r2SCAN+D3(BJ) run on SnTiZr2Te8 in P2/m, sheet, 1L nanosheet finished: formation energy = -0.6 eV per atom
DFT-r2SCAN run on AuMg7C12 in P1, intermediate pair finished: shortest Au–Au distance = 5.368 Å
MACE-MPA-0 (machine-learned potential) run on Ni3Co3W2 in R32 finished: elastic stiffness constant C44 = 98.22 GPa, Poisson's ratio (Hill) = 0.369, isotropic aggregate VP = 5.514 km s⁻¹, speed of sound (shear waves, polycrystal) = 2.513 km s⁻¹, Debye temperature derived from elastic moduli = 367.7 K
DFT-PBEsol run on Fe6ScGe4 in R-3m, substitutional Si on the Ge site (Si_Ge) (10-fold site), 1 of 16 replaced (remark: not the ground state) finished: substitutional energy = -0.6 eV
DFT-PBEsol run on Sc3InC in R-3m, Al substituting for In, 1 in 7 (remark: doubtful: the average over energy may be far from the value at the Fermi level itself, and can even change the other way) finished: electronic density of states near the Fermi level (within about 0.4 eV) = 0.341 states/eV per atom
DFT-r2SCAN run on Co3Pd4Ni in P-6m2 finished: electronic density of states near the Fermi level (within about 0.4 eV) = 0.983 states/eV per atom, spin polarisation in the vicinity of the Fermi level = -69.68 %, maximum site-projected spin moment = 2.218 μ_B
DFT-HSE06 run on ilmenite-type MnNaCl3 (remark: doubtful) finished: effective mass of electrons = 3.06 m₀
r2SCAN+SOC run on Hf5CN4 in I4/mmm (remark: doubtful: it includes the strain energy of another functional's geometry) finished: formation energy = -1.8 eV per atom
DFT-HSE06 run on GaO in Immm, (010) surface, 9.9 Å thick layer finished: theoretical minimum direct band gap = 3.154 eV
vdW-DF3-opt2 run on Bi2Se3 in P-1, neutral interstitial Cu atom (Cu_i), simulation box of 30 atoms finished: theoretical width of the largest electronic gap close to EF = 0.776 eV, theoretical HOMO-LUMO gap = 0.000 eV; vs lab value: undoped Bi2Se3 (phase not stated): band gap 0.3 eV (bulk, approximate)
MS2 run on InAl4LiS4Se4 in P-42m (remark: doubtful: it includes the strain energy of another functional's geometry) finished: alloy formation enthalpy from the P-42m parent compounds LiIn5S4Se4 and LiAl5S4Se4 = -9.031 meV atom⁻¹
DFT-HSE06 run on Pb3Mg3P2TeO14 in P321, substitutional Ti on the P site (Ti_P), 1 of 4 replaced finished: theoretical width of the largest electronic gap close to EF = 3.373 eV, theoretical HOMO-LUMO gap = 1.196 eV, total spin magnetic moment of the cell = 1 μ_B, maximum site-projected spin moment = 0.222 μ_B; vs lab value: undoped Pb3Mg3P2TeO14 (trigonal, P321): band gap 4.96 eV
DFT-PBEsol run on Ti2FeIr in P4/mmm, neutral Fe vacancy, 32-atom cell finished: average outward displacement of the defect's nearest neighbors = -0.046 Å, largest host-atom relaxation distance = 0.046 Å
DFT-HSE06 run on Ag2CdSiS2Se2 in P1 finished: unit cell dimension a = 5.691 Å, unit-cell parameter b = 5.694 Å, length of lattice vector c = 7.147 Å, crystallographic density Dx = 4.987 g/cc, average nearest-neighbor distance ⟨dNN⟩ = 2.334 Å, mean Cd–neighbor distance (4 nearest neighbors) = 2.633 Å
DFT-PBEsol run on K2AuI3Br2 in P-1 (remark: doubtful: the gap is so narrow that the bands may be inverted) finished: mh* (harmonic average over directions) = 0.116 m₀
vdW-DF2 run on ordered CrGaSe2.5S0.5 in Cm finished: theoretical bandgap energy = 0.6 eV
DFT (LDA) run on Al3Au2PtZr2Hf in Amm2 finished: electronic density of states near the Fermi level (within about 0.4 eV) = 0.443 states/eV per atom
r2SCAN+SOC run on Ta2W3Mo3 in Pmm2, Nb substituting for Mo (next to 4 Mo, 2 Ta and 2 W), 1 in 12 (remark: doubtful: it includes the strain energy of another functional's geometry) finished: substitutional energy = 0.0 eV
WC run on ZnCuPd3 in Cmcm, (001) surface, 8.1 Å thick layer finished: electronic density of states near the Fermi level (within about 0.2 eV) = 0.497 states/eV per atom
DFT-r2SCAN run on PtY2Si3 in Fmmm finished: electronic density of states near the Fermi level (within about 0.4 eV) = 0.332 states/eV per atom
r2SCAN+rVV10 run on PdTeO3 in P21/m, sheet, 1L nanosheet finished: EA = 3.5 eV
DFT (LDA) run on OsSbTe in P21/c, (001) surface, 9.2 Å thick layer (remark: doubtful: it includes the strain energy of another functional's geometry) finished: surface energy per unit area = 1.2 J m-2
DFT (LDA) run on GeSi3C3Sn in Amm2, (010) surface, 17.2 Å thick layer finished: vacuum work function = 5.1 eV
DFT-PBEsol run on AlMn8Zr3 in P3m1 finished: electronic density of states near the Fermi level (within about 0.4 eV) = 1.210 states/eV per atom, spin polarisation in the vicinity of the Fermi level = 2.95 %, maximum site-projected spin moment = 0.711 μ_B